First-principles data

DFT-r2SCAN run on SiC [No. 216], niobium on the silicon sublattice at the Si-core 90° Shockley partial dislocation, Burgers vector 1/6⟨112⟩, line along ⟨110⟩, glide plane (111), core structure: glide set, with the double-period reconstruction, one defect per 12.3 Å of line (remark: this method missed its lab check in Si) finished: binding energy to the dislocation (positive = attractive) at a Fermi level 0.52 eV above the VBM = 0.96 eV, binding energy to the dislocation (positive = attractive) at a Fermi level 1.72 eV above the VBM = 1.31 eV